Computed values

Calculations on a dilute Sc impurity in orthorhombic NiGe with r²SCAN yield a ΔH_sol(Sc on Ge site) of -0.68 eV, a ΔH_sol(Sc on Ge site) at saturation of 1.45 eV, a ΔV per Sc-for-Ge substitution of 4.3 Å3 and a binding energy E_bind of the Sc–vacancy pair (Sc on the Ge sublattice) of 0.79 eV.